Computed values

According to r²SCAN-D4/SMD//B3LYP-D4, the aqueous cleavage of the Si-O bond of Si(CH2SiH3)(OH)2-OSiH3 (a cluster model of a low-k film or a silane's monolayer) by F⁻ (plus 3 explicit H2O, etchant conc. 1 M, proceeding associatively) (remark: this method missed its lab check) has a Gibbs energy change ΔG for forming the prereaction complex from the separated reactants at 25 °C of 9.7 kJ mol⁻¹, a ΔG of TS1 for Si-F bond formation at 25 °C with respect to the separate reactants of 38.2 kJ mol⁻¹, a ΔG(INT) vs. separated reactants (adduct, 25 °C) of 34.7 kJ mol⁻¹, a Gibbs energy of the Si–O cleavage transition state (TS2) at 25 °C measured from the reactants at infinite separation of 57.9 kJ mol⁻¹ and a ΔG_PC relative to isolated reactants (T = 25 °C) of 20.3 kJ mol⁻¹. According to LC-ωPBE-D3(BJ)/SMD//B3LYP-D4, H₃PO₄-induced Hf–O bond scission in HfF₃-OSi(OH)₃ (a cluster representing hafnium silicate) in water (microsolvated by 3 extra waters, 1 mol/L etchant, metal binds the entering ligand first) (remark: this method missed its lab check; includes the metal's uptake of water; the metal may hold too few waters; forms with a further bridge, which can be much lower, were left out) has a Gibbs energy change ΔG for forming the prereaction complex from the separated reactants at 25 °C of -78.1 kJ mol⁻¹, a Gibbs free energy at 25 °C of intermediate Int1 (after the metal binds a new ligand other than water, before bond cleavage) referenced to the infinitely separated reactants of -41.3 kJ mol⁻¹, a Gibbs free energy change at 25 °C from the separated reactants to the second intermediate, with the bond intact and a new non-water ligand on the metal center of -98.5 kJ mol⁻¹, a free energy of the third activated complex (H transfer) relative to the sum of the individual reactant free energies at 25 °C of -82.4 kJ mol⁻¹, an IM3 free energy (ΔG) measured from the separate reactants at 25 °C with a new group other than water attached to the metal before bond cleavage of -87.5 kJ mol⁻¹ and a ΔG_PC relative to isolated reactants (T = 25 °C) of -95.8 kJ mol⁻¹. According to ωB97M-V/C-PCM//B3LYP-D4, the aqueous oxidation of the Si-H bond of Si(OH)3-H by peracetic acid (3 further explicit waters, etchant at 1 mol/L, multistep oxidation) (remark: this method missed its lab check) has a Gibbs energy change ΔG for forming the prereaction complex from the separated reactants at 25 °C of 18.1 kJ mol⁻¹, a free-energy difference at 25 °C (first intermediate, an adduct, minus separated reactants) of 70.3 kJ mol⁻¹, a relative Gibbs energy of TS2 (2 H transfers, 25 °C, separated reactants = 0) of 80.4 kJ mol⁻¹, a free energy of intermediate 2 (an adduct) with respect to the isolated reactants at 25 °C of 46.3 kJ mol⁻¹ and a ΔG_PC relative to isolated reactants (T = 25 °C) of -437.1 kJ mol⁻¹. According to LC-ωPBE-D3(BJ)/SMD//B3LYP-D4, HBr attack on a GaCl₂(H₂O)-AsH₂ cluster representing GaAs with Ga–As bond rupture in aqueous medium (pathway with the new ligand coordinating to the metal first, 3 additional explicit waters, preformed etchant complex at 1 mol/L) (remark: this method missed its lab check; includes the metal's uptake of water; the metal may hold too few waters) has a Gibbs energy change ΔG for forming the prereaction complex from the separated reactants at 25 °C of 6.1 kJ mol⁻¹, a ΔG(TS1) vs. separated reactants (H transfer, 25 °C) of 29.8 kJ mol⁻¹, a Gibbs energy of the first intermediate relative to the separated reactants (with the bond whole and no new group other than water on the metal, 25 °C) of -4.4 kJ/mol, a Gibbs energy of the Ga–Br bond-forming transition state (TS2) at 25 °C measured from the reactants at infinite separation of 19.8 kJ mol⁻¹, a Gibbs free energy change at 25 °C from the separated reactants to the second intermediate, with the bond intact and a new non-water ligand on the metal center of -10.1 kJ mol⁻¹ and a ΔG_PC relative to isolated reactants (T = 25 °C) of -28.3 kJ mol⁻¹. According to LC-ωPBE-D3(BJ)/SMD//B3LYP-D4, HF attack on a GeH(SiH₃)F-SiH₃ cluster representing SiGe with Ge–Si bond rupture in aqueous medium (plus 3 explicit H2O, etchant conc. 1 M, proceeding associatively) (remark: this method missed its lab check) has a Gibbs energy change ΔG for forming the prereaction complex from the separated reactants at 25 °C of 22.6 kJ mol⁻¹, a ΔG(INT) vs. separated reactants (adduct, 25 °C) of 39.6 kJ mol⁻¹, a ΔG(separated reactants → TS2) for Ge–Si bond cleavage with transfer of hydrogen at 25 °C of 165.2 kJ mol⁻¹ and a ΔG_PC relative to isolated reactants (T = 25 °C) of 2.3 kJ mol⁻¹. According to r²SCAN-D4/SMD//B3LYP-D4, aqueous-phase Si–O bond scission in the SiO₂ cluster model Si(OH)₃-OSi(OH)₃ by HF in the presence of H₃PO₄ (associative reaction path, 1 M etchant as a preformed complex, 3 added explicit waters) (remark: this method missed its lab check) has a Gibbs energy change ΔG for forming the prereaction complex from the separated reactants at 25 °C of 3.8 kJ mol⁻¹, a first transition-state free energy with respect to infinitely separated reactants (silicon–fluorine bond formation and hydrogen transfer, 25 °C) of 47.2 kJ mol⁻¹, a free-energy difference at 25 °C (first intermediate, an adduct, minus separated reactants) of 19.8 kJ mol⁻¹, a free energy of intermediate 2 (an adduct) with respect to the isolated reactants at 25 °C of 22.7 kJ mol⁻¹, a Gibbs free energy of TS3 (Si-O bond cleavage) relative to the separated reactants at 25 °C of 31.6 kJ mol⁻¹ and a ΔG_PC relative to isolated reactants (T = 25 °C) of -6.8 kJ mol⁻¹. According to LC-ωPBE-D3(BJ)/SMD//B3LYP-D4, the aqueous cleavage of the Si-Si bond of SiH(GeH3)2-SiH3 (a cluster model of SiGe) by OH⁻ (3 further explicit waters, etchant at 1 mol/L, associative path) (remark: this method missed its lab check) has a Gibbs energy change ΔG for forming the prereaction complex from the separated reactants at 25 °C of 31.7 kJ mol⁻¹, a ΔG of TS1 for Si-O bond formation at 25 °C with respect to the separate reactants of 61.0 kJ mol⁻¹, a free-energy difference at 25 °C (first intermediate, an adduct, minus separated reactants) of 45.2 kJ mol⁻¹, a ΔG_TS2 (Si-Si breaking, T = 25 °C, relative to the free reactants) of 82.6 kJ mol⁻¹, a ΔG(IM2) relative to isolated reactants (bond cleaved, new group on central atom, T = 25 °C) of 64.6 kJ mol⁻¹ and a ΔG_PC relative to isolated reactants (T = 25 °C) of -40.4 kJ mol⁻¹. At the ωB97M-V/C-PCM//B3LYP-D4 level, the aqueous cleavage of the Si-N bond of Si(OH)3-NH2 (a cluster model of silicon nitride) by acid hydrolysis with H3O⁺ (6 further explicit waters, etchant at 1 mol/L, associative path) (remark: this method missed its lab check) shows a Gibbs energy change ΔG for forming the prereaction complex from the separated reactants at 25 °C of -18.1 kJ mol⁻¹, a ΔG of TS1 for Si-O bond formation at 25 °C with respect to the separate reactants of -5.4 kJ mol⁻¹, a free-energy difference at 25 °C (first intermediate, an adduct, minus separated reactants) of -18.7 kJ mol⁻¹, a free energy of intermediate 2 (an adduct) with respect to the isolated reactants at 25 °C of -6.7 kJ mol⁻¹, a Gibbs free energy of TS3 (Si-N bond cleavage) relative to the separated reactants at 25 °C of 6.3 kJ mol⁻¹ and a ΔG_PC relative to isolated reactants (T = 25 °C) of -89.2 kJ mol⁻¹. At the ωB97M-V/SMD//B3LYP-D4 level, the aqueous cleavage of the Ti-O bond of TiF3-OTi(OH)3 (a cluster model of TiO2) by OH⁻ (3 further explicit waters, etchant at 1 mol/L, hydrolysis) (remark: this method missed its lab check; includes the metal's uptake of water; the metal may hold too few waters; forms with a further bridge, which can be much lower, were left out) shows a Gibbs energy change ΔG for forming the prereaction complex from the separated reactants at 25 °C of -86.6 kJ mol⁻¹, a transition-state Gibbs energy with respect to the separated reactants (Ti–O scission, 25 °C) of -42.1 kJ mol⁻¹ and a ΔG_PC relative to isolated reactants (T = 25 °C) of -68.8 kJ mol⁻¹. At the ωB97M-V/SMD//B3LYP-D4 level, the oxidation of SiH₂(OH)–Ge(GeH₃)₃ (SiGe model cluster) at the Si–Ge bond by CH3COOOH(aq) (1 M etchant, +3 explicit H2O, multi-step oxidation) (remark: this method missed its lab check) shows a Gibbs energy change ΔG for forming the prereaction complex from the separated reactants at 25 °C of 14.9 kJ mol⁻¹, a free-energy difference at 25 °C (first intermediate, an adduct, minus separated reactants) of 64.6 kJ mol⁻¹, a free energy of intermediate 2 (an adduct) with respect to the isolated reactants at 25 °C of 30.2 kJ mol⁻¹, a Gibbs energy of the third transition state relative to the separated reactants (Si-O forms, Ge-O forms, Si-Ge breaks and O-O breaks, 25 °C) of 73.6 kJ/mol and a ΔG_PC relative to isolated reactants (T = 25 °C) of -430.5 kJ mol⁻¹. At the ωB97M-V/C-PCM//B3LYP-D4 level, the aqueous cleavage of the Si-H bond of Si(OSiH3)3-H (a cluster model of silicon's native oxide) by F⁻ (plus 3 explicit H2O, etchant conc. 1 M, proceeding associatively) (remark: this method missed its lab check) shows a Gibbs energy change ΔG for forming the prereaction complex from the separated reactants at 25 °C of 50.3 kJ mol⁻¹, a ΔG(INT) vs. separated reactants (adduct, 25 °C) of 22.7 kJ mol⁻¹, a Gibbs energy of the second transition state relative to the separated reactants (Si-O forms, Si-H breaks and 2 H transfers, 25 °C) of 77.6 kJ/mol and a ΔG_PC relative to isolated reactants (T = 25 °C) of -67.6 kJ mol⁻¹. At the r²SCAN-D4/SMD//B3LYP-D4 level, the cleavage of the Si–F bond in the Si(SiH₃)₃–F cluster model of halogen-etched silicon by OH⁻ in aqueous solution (1 further explicit water, etchant at 1 mol/L, associative path) (remark: this method missed its lab check; with so few waters the separated reactants lie too high, so the etchant seems too reactive) shows a Gibbs energy change ΔG for forming the prereaction complex from the separated reactants at 25 °C of 24.7 kJ mol⁻¹, a ΔG(INT) vs. separated reactants (adduct, 25 °C) of -37.1 kJ mol⁻¹, a Gibbs energy of the Si–F cleavage transition state (TS2) at 25 °C measured from the reactants at infinite separation of -35.3 kJ mol⁻¹ and a ΔG_PC relative to isolated reactants (T = 25 °C) of -56.5 kJ mol⁻¹. According to LC-ωPBE-D3(BJ)/SMD//B3LYP-D4, the aqueous cleavage of the Si-O bond of Si(OH)3-OAl(OH)3⁻ (a cluster model of a silicate of Al) by HF2⁻ (3 further explicit waters, etchant at 1 mol/L, associative path) (remark: this method missed its lab check; continuum solvation is poor at so high a charge; includes the metal's uptake of water; the metal may hold too few waters; forms with a further bridge, which can be much lower, were left out) has a Gibbs energy change ΔG for forming the prereaction complex from the separated reactants at 25 °C of 4.9 kJ mol⁻¹, a ΔG of TS1 for Si-F bond formation at 25 °C with respect to the separate reactants of 60.7 kJ mol⁻¹, a free-energy difference at 25 °C (first intermediate, an adduct, minus separated reactants) of 57.7 kJ mol⁻¹, a relative Gibbs energy of TS2 (2 H transfers, 25 °C, separated reactants = 0) of 61.3 kJ mol⁻¹, a free energy of intermediate 2 (an adduct) with respect to the isolated reactants at 25 °C of 43.0 kJ mol⁻¹ and a Gibbs free energy of TS3 (Si-O bond cleavage) relative to the separated reactants at 25 °C of 49.5 kJ mol⁻¹. According to LC-ωPBE-D3(BJ)/SMD//B3LYP-D4, the splitting of the Ge-Ge bond by HF under aqueous conditions in the GeH₂(GeH₃)-GeH₃ cluster representing germanium (with 3 extra water molecules treated explicitly, 1 mol L⁻¹ etchant, direct pathway involving no adduct) (remark: this method missed its lab check) has a Gibbs energy change ΔG for forming the prereaction complex from the separated reactants at 25 °C of 22.8 kJ mol⁻¹, an activation free energy with respect to the isolated reactants at 25 °C (Ge–Ge scission with Ge–F formation and 4 H transfers) of 170.1 kJ mol⁻¹ and a ΔG_PC relative to isolated reactants (T = 25 °C) of 37.9 kJ mol⁻¹. At the LC-ωPBE-D3(BJ)/SMD//B3LYP-D4 level, Si-Ge bond breaking by HF₂⁻(aq) in SiGe modeled as a SiH₂(OH)-Ge(SiH₃)₃ cluster (plus 3 explicit H2O, etchant conc. 1 M, proceeding associatively) (remark: this method missed its lab check) shows a Gibbs energy change ΔG for forming the prereaction complex from the separated reactants at 25 °C of 15.7 kJ mol⁻¹, a free-energy difference at 25 °C (first intermediate, an adduct, minus separated reactants) of 31.4 kJ mol⁻¹, a ΔG(IM2) relative to isolated reactants (bond cleaved, new group on central atom, T = 25 °C) of 25.9 kJ mol⁻¹, a free energy of the third activated complex (H transfer) relative to the sum of the individual reactant free energies at 25 °C of 34.8 kJ mol⁻¹ and a ΔG_PC relative to isolated reactants (T = 25 °C) of -66.8 kJ mol⁻¹. At the PBE0-D3(BJ)/SMD//B3LYP-D4 level, the aqueous cleavage of the Si-O bond of SiH-O at a corner of the cage Si4O6, whose other corners bear H (a cluster model of hydrogen silsesquioxane) by HF (3 further explicit waters, etchant at 1 mol/L, associative path) (remark: this method missed its lab check) shows a Gibbs energy change ΔG for forming the prereaction complex from the separated reactants at 25 °C of 30.1 kJ mol⁻¹, a first transition-state free energy with respect to infinitely separated reactants (silicon–fluorine bond formation and hydrogen transfer, 25 °C) of 39.1 kJ mol⁻¹, a ΔG(INT) vs. separated reactants (adduct, 25 °C) of 24.9 kJ mol⁻¹ and a ΔG_PC relative to isolated reactants (T = 25 °C) of -54.6 kJ mol⁻¹. According to PBE0-D3(BJ)/SMD//B3LYP-D4, the aqueous cleavage of the Si-H bond of Si(SiH3)(NH2)(OH)-H (a cluster model of silicon with nitrogen) by OH⁻ (plus 3 explicit H2O, etchant conc. 1 M, proceeding associatively) (remark: this method missed its lab check) has a Gibbs energy change ΔG for forming the prereaction complex from the separated reactants at 25 °C of -6.8 kJ mol⁻¹, a first transition-state free energy with respect to infinitely separated reactants (silicon–oxygen bond formation and hydrogen transfer, 25 °C) of 42.4 kJ mol⁻¹, a ΔG(INT) vs. separated reactants (adduct, 25 °C) of 20.1 kJ mol⁻¹, a Gibbs energy ΔG of the second TS (silicon–hydrogen bond cleavage and 2 hydrogen transfers) relative to the separate reactants at 25 °C of 35.4 kJ mol⁻¹ and a ΔG_PC relative to isolated reactants (T = 25 °C) of -81.2 kJ mol⁻¹. According to r²SCAN-D4/SMD//B3LYP-D4, the HF-assisted hydrolysis of the Si–Si bond in the silicon cluster model Si(SiH₃)(OH)₂-SiH₃ in aqueous solution (with 3 extra water molecules treated explicitly, 1 mol L⁻¹ etchant, direct pathway involving no adduct) (remark: this method missed its lab check) has a Gibbs energy change ΔG for forming the prereaction complex from the separated reactants at 25 °C of 11.8 kJ mol⁻¹, a ΔG(TS1) vs. separated reactants (Si-O forms, Si-Si breaks, H transfer, 25 °C) of 90.5 kJ mol⁻¹, a relative free energy of the post-cleavage intermediate carrying a new group on its center (25 °C, sum of isolated reactants set to zero) of 81.1 kJ mol⁻¹, a relative Gibbs energy of TS2 (2 H transfers, 25 °C, separated reactants = 0) of 73.7 kJ mol⁻¹ and a ΔG_PC relative to isolated reactants (T = 25 °C) of -88.3 kJ mol⁻¹. According to ωB97M-V/C-PCM//B3LYP-D4, the aqueous cleavage of the Si-N bond of Si(NH2)2-NH in the ring Si(NH2)2NH(SiH2NH)2 (a cluster model of silicon nitride) by F⁻ (plus 3 explicit H2O, etchant conc. 1 M, proceeding associatively) (remark: this method missed its lab check) has a Gibbs energy change ΔG for forming the prereaction complex from the separated reactants at 25 °C of 33.5 kJ mol⁻¹, a free-energy difference at 25 °C (first intermediate, an adduct, minus separated reactants) of 51.9 kJ mol⁻¹, a Gibbs free energy of the second transition state (H transfer) relative to the separated reactants at 25 °C of 83.4 kJ mol⁻¹, a free energy of intermediate 2 (an adduct) with respect to the isolated reactants at 25 °C of 77.0 kJ mol⁻¹, a relative Gibbs energy of intermediate 3 (adduct, 25 °C, separated reactants = 0) of 77.8 kJ mol⁻¹ and a Gibbs free energy of TS3 (Si-N bond cleavage) relative to the separated reactants at 25 °C of 83.4 kJ mol⁻¹. According to LC-ωPBE-D3(BJ)/SMD//B3LYP-D4, the reaction Si(SiH₃)₂(OH)-SiH₃ + HF₂⁻ (Si-Si cleavage, aqueous, Si cluster model) (plus 3 explicit H2O, etchant conc. 1 M, proceeding associatively) (remark: this method missed its lab check) has a Gibbs energy change ΔG for forming the prereaction complex from the separated reactants at 25 °C of 20.3 kJ mol⁻¹, a ΔG of TS1 for Si-F bond formation at 25 °C with respect to the separate reactants of 61.2 kJ mol⁻¹, a free-energy difference at 25 °C (first intermediate, an adduct, minus separated reactants) of 45.9 kJ mol⁻¹, a ΔG(IM2) relative to isolated reactants (bond cleaved, new group on central atom, T = 25 °C) of 82.4 kJ mol⁻¹, a ΔG(separated reactants → TS3) at 25 °C with 2 H transfers in TS3 of 85.2 kJ mol⁻¹ and a ΔG_PC relative to isolated reactants (T = 25 °C) of -71.1 kJ mol⁻¹. At the ωB97M-V/C-PCM//B3LYP-D4 level, the aqueous cleavage of the Si-N bond of Si(NH2)-NH at a corner of the cage Si4(NH)6, whose other corners bear H (a cluster model of silicon nitride) by OH⁻ (3 further explicit waters, etchant at 1 mol/L, associative path) (remark: this method missed its lab check) shows a Gibbs energy change ΔG for forming the prereaction complex from the separated reactants at 25 °C of 28.7 kJ mol⁻¹, a ΔG of TS1 for Si-O bond formation at 25 °C with respect to the separate reactants of 53.7 kJ mol⁻¹, a ΔG(INT) vs. separated reactants (adduct, 25 °C) of 27.7 kJ mol⁻¹, a ΔG(separated reactants → TS2) for Si–N bond cleavage with transfer of hydrogen at 25 °C of 43.1 kJ mol⁻¹ and a ΔG_PC relative to isolated reactants (T = 25 °C) of -88.0 kJ mol⁻¹. According to r²SCAN-D4/SMD//B3LYP-D4, the aqueous cleavage of the Hf-O bond of Hf(OH)3-OY(OH)2(H2O) (a cluster model of doped or mixed HfO2) by HCl (3 further explicit waters, etchant at 1 mol/L, its parts already together, a path on which the metal first binds the new group) (remark: this method missed its lab check; includes the metal's uptake of water; the metal may hold too few waters; forms with a further bridge, which can be much lower, were left out) has a Gibbs energy change ΔG for forming the prereaction complex from the separated reactants at 25 °C of -135.8 kJ mol⁻¹, a ΔG of TS1 for Hf-Cl bond formation at 25 °C with respect to the separate reactants of -119.8 kJ mol⁻¹, a relative Gibbs energy ΔG of the intermediate (bond uncleaved, incoming non-water group bound to the metal, 25 °C, separated reactants as zero) of -146.4 kJ mol⁻¹, a Gibbs energy of the Hf–O cleavage transition state (TS2) at 25 °C measured from the reactants at infinite separation of -79.3 kJ mol⁻¹ and a ΔG_PC relative to isolated reactants (T = 25 °C) of -92.3 kJ mol⁻¹. At the LC-ωPBE-D3(BJ)/SMD//B3LYP-D4 level, the aqueous cleavage of the Si-Si bond of Si(SiH3)(OH)2-SiH3 (a cluster model of silicon) by HF with acetic acid (3 further explicit waters, etchant at 1 mol/L, its parts already together, associative path) (remark: this method missed its lab check) shows a Gibbs energy change ΔG for forming the prereaction complex from the separated reactants at 25 °C of 14.5 kJ mol⁻¹, a ΔG of TS1 for Si-F bond formation at 25 °C with respect to the separate reactants of 46.3 kJ mol⁻¹, a ΔG(INT) vs. separated reactants (adduct, 25 °C) of 39.1 kJ mol⁻¹, a ΔG‡ of TS2 for Si–Si scission with 2 H transfers at 25 °C, measured from the separated reactants of 82.0 kJ mol⁻¹ and a ΔG_PC relative to isolated reactants (T = 25 °C) of -108.6 kJ mol⁻¹. According to ωB97M-V/SMD//B3LYP-D4, the aqueous cleavage of the Si-C bond of Si(OH)3-CH=CH2 (a cluster model of a low-k film, as made or after a plasma) by HF2⁻ (plus 3 explicit H2O, etchant conc. 1 M, proceeding associatively) (remark: this method missed its lab check) has a Gibbs energy change ΔG for forming the prereaction complex from the separated reactants at 25 °C of 9.0 kJ mol⁻¹, a ΔG of TS1 for Si-F bond formation at 25 °C with respect to the separate reactants of 56.4 kJ mol⁻¹, a ΔG(INT) vs. separated reactants (adduct, 25 °C) of 32.1 kJ mol⁻¹, a ΔG‡(TS2) with respect to the separated reactants for Si–C scission with H transfer at 25 °C of 119.8 kJ mol⁻¹ and a ΔG_PC relative to isolated reactants (T = 25 °C) of -91.4 kJ mol⁻¹. According to ωB97M-V/SMD//B3LYP-D4, the aqueous oxidation of the Si-Si bond of SiF2-Si on an edge of a ten-atom cage cut from silicon and capped with H, as on a (100) face (a cluster model of silicon) by peracetic acid (1 M etchant, +3 explicit H2O, multi-step oxidation) (remark: this method missed its lab check) has a Gibbs energy change ΔG for forming the prereaction complex from the separated reactants at 25 °C of 19.6 kJ mol⁻¹, a first transition-state free energy with respect to infinitely separated reactants (silicon–oxygen bond formation and hydrogen transfer, 25 °C) of 32.5 kJ mol⁻¹, a ΔG(INT) vs. separated reactants (adduct, 25 °C) of 27.3 kJ mol⁻¹, a TS2 free energy relative to the sum of the isolated reactants (Si-O forms as Si-Si and O-O break with H transfer, T = 25 °C) of 50.5 kJ mol⁻¹ and a ΔG_PC relative to isolated reactants (T = 25 °C) of -504.2 kJ mol⁻¹. At the PBE0-D3(BJ)/SMD//B3LYP-D4 level, the aqueous cleavage of the Si-N bond of Si(NHSiH3)2(OH)-NHSiH3 (a cluster model of silicon nitride) by H2PO4⁻ (3 further explicit waters, etchant at 1 mol/L, associative path) (remark: this method missed its lab check) shows a Gibbs energy change ΔG for forming the prereaction complex from the separated reactants at 25 °C of 7.0 kJ mol⁻¹, a first transition-state free energy with respect to infinitely separated reactants (silicon–oxygen bond formation and hydrogen transfer, 25 °C) of 52.1 kJ mol⁻¹, a free-energy difference at 25 °C (first intermediate, an adduct, minus separated reactants) of 35.2 kJ mol⁻¹, a free energy of intermediate 2 (an adduct) with respect to the isolated reactants at 25 °C of 20.2 kJ mol⁻¹, a Gibbs energy of the Si–N cleavage transition state (TS2) at 25 °C measured from the reactants at infinite separation of 29.3 kJ mol⁻¹ and a ΔG_PC relative to isolated reactants (T = 25 °C) of -32.5 kJ mol⁻¹. At the ωB97M-V/C-PCM//B3LYP-D4 level, HF attack on a Si(OSiH₃)F₂-OSiH₃ cluster representing SiO₂ with Si–O bond rupture in aqueous medium (plus 2 explicit H2O, etchant conc. 1 M, proceeding associatively) (remark: this method missed its lab check) shows a Gibbs energy change ΔG for forming the prereaction complex from the separated reactants at 25 °C of 31.7 kJ mol⁻¹, a first transition-state free energy with respect to infinitely separated reactants (silicon–fluorine bond formation and hydrogen transfer, 25 °C) of 53.8 kJ mol⁻¹, a free-energy difference at 25 °C (first intermediate, an adduct, minus separated reactants) of 52.4 kJ mol⁻¹, a free energy of intermediate 2 (an adduct) with respect to the isolated reactants at 25 °C of 40.4 kJ mol⁻¹ and a ΔG_PC relative to isolated reactants (T = 25 °C) of 60.3 kJ mol⁻¹. At the r²SCAN-D4/SMD//B3LYP-D4 level, the aqueous cleavage of the Si-H bond of SiH(SiH3)2-H (a cluster model of silicon) by HO2⁻ (keeping its O-O bond) (3 further explicit waters, etchant at 1 mol/L, associative path) (remark: this method missed its lab check) shows a Gibbs energy change ΔG for forming the prereaction complex from the separated reactants at 25 °C of 23.3 kJ mol⁻¹, a ΔG of TS1 for Si-O bond formation at 25 °C with respect to the separate reactants of 29.4 kJ mol⁻¹, a ΔG(INT) vs. separated reactants (adduct, 25 °C) of 21.1 kJ mol⁻¹, a G_rel of the second TS (Si–H bond rupture with H transfer, 25 °C, zero at the isolated reactants) of 55.4 kJ mol⁻¹ and a ΔG_PC relative to isolated reactants (T = 25 °C) of -38.2 kJ mol⁻¹. According to ωB97M-V/C-PCM//B3LYP-D4, the aqueous cleavage of the Hf-O bond of HfF3-OSi(OH)3 (a cluster model of a silicate of Hf) by HCl (3 further explicit waters, etchant at 1 mol/L, its parts already together, a path on which the metal first binds the new group) (remark: this method missed its lab check; includes the metal's uptake of water; the metal may hold too few waters; forms with a further bridge, which can be much lower, were left out) has a Gibbs energy change ΔG for forming the prereaction complex from the separated reactants at 25 °C of -88.2 kJ mol⁻¹, a ΔG of TS1 for Hf-Cl bond formation at 25 °C with respect to the separate reactants of -55.9 kJ mol⁻¹, a relative Gibbs energy ΔG of the intermediate (bond uncleaved, incoming non-water group bound to the metal, 25 °C, separated reactants as zero) of -109.9 kJ mol⁻¹, a Gibbs energy of the Hf–O cleavage transition state (TS2) at 25 °C measured from the reactants at infinite separation of -100.5 kJ mol⁻¹ and a ΔG_PC relative to isolated reactants (T = 25 °C) of -107.4 kJ mol⁻¹. According to r²SCAN-D4/SMD//B3LYP-D4, the aqueous cleavage of the Ge-Ge bond of Ge(GeH3)(OH)2-GeH3 (a cluster model of germanium) by water (helped by H3PO4) (3 further explicit waters, etchant at 1 mol/L, direct path with no adduct) (remark: this method missed its lab check) has a Gibbs energy change ΔG for forming the prereaction complex from the separated reactants at 25 °C of 4.0 kJ mol⁻¹, a relative free energy of the post-cleavage intermediate carrying a new group on its center (25 °C, sum of isolated reactants set to zero) of 123.4 kJ mol⁻¹, a relative Gibbs energy of TS2 (2 H transfers, 25 °C, separated reactants = 0) of 124.6 kJ mol⁻¹ and a ΔG_PC relative to isolated reactants (T = 25 °C) of 3.4 kJ mol⁻¹. At the LC-ωPBE-D3(BJ)/SMD//B3LYP-D4 level, the combined attack of HF and H₃O⁺ on a Si(OSiH₃)₃-OH cluster representing SiO₂ with Si–O bond rupture in aqueous medium (associative reaction path, 1 M etchant as a preformed complex, 3 added explicit waters) (remark: this method missed its lab check) shows a Gibbs energy change ΔG for forming the prereaction complex from the separated reactants at 25 °C of 24.8 kJ mol⁻¹, a free energy of TS1 with respect to the isolated reactants at 25 °C (Si–F formation with 2 H transfers) of 77.4 kJ mol⁻¹, a free-energy difference at 25 °C (first intermediate, an adduct, minus separated reactants) of 53.3 kJ mol⁻¹, a free energy of intermediate 2 (an adduct) with respect to the isolated reactants at 25 °C of 39.8 kJ mol⁻¹, a Gibbs free energy of TS3 (Si-O bond cleavage) relative to the separated reactants at 25 °C of 49.6 kJ mol⁻¹ and a ΔG_PC relative to isolated reactants (T = 25 °C) of 10.2 kJ mol⁻¹. According to r²SCAN-D4/SMD//B3LYP-D4, the H₂SO₄-assisted Si-O hydrolysis step in aqueous etching of SiO₂ (modeled by the SiF₃-OSiH₃ cluster) (associative reaction path, 1 M etchant as a preformed complex, 3 added explicit waters) (remark: this method missed its lab check) has a Gibbs energy change ΔG for forming the prereaction complex from the separated reactants at 25 °C of 25.8 kJ mol⁻¹, a ΔG of TS1 for Si-O bond formation at 25 °C with respect to the separate reactants of 46.5 kJ mol⁻¹, a free-energy difference at 25 °C (first intermediate, an adduct, minus separated reactants) of 23.1 kJ mol⁻¹, a free energy of intermediate 2 (an adduct) with respect to the isolated reactants at 25 °C of 32.8 kJ mol⁻¹, a free energy of the third activated complex (H transfer) relative to the sum of the individual reactant free energies at 25 °C of 37.4 kJ mol⁻¹ and a relative Gibbs energy of intermediate 3 (adduct, 25 °C, separated reactants = 0) of 35.0 kJ mol⁻¹.